DFT results

r2SCAN with spin-orbit coupling, by independent particles and with the shift to HSE06's gap, at 589 nm predicts that Ba7Be2O6Te3 (R-3m) (gap: HSE06, wavelength: 589, thickness: 500) has a refractive index at 589 nm, if that lies below the direct gap with spin-orbit coupling of 2.17 and a birefringence at 589 nm, if that lies below the direct gap with spin-orbit coupling of 0.030. r2SCAN with spin-orbit coupling, by independent particles and with the shift to HSE06's gap, at 589 nm predicts that Ta3Li11O9F4 (Cm, #8) (gap: HSE06, wavelength: 589, thickness: 500) has a refractive index at 589 nm, if that lies below the direct gap with spin-orbit coupling of 2.09 and a birefringence at 589 nm, if that lies below the direct gap with spin-orbit coupling of 0.410.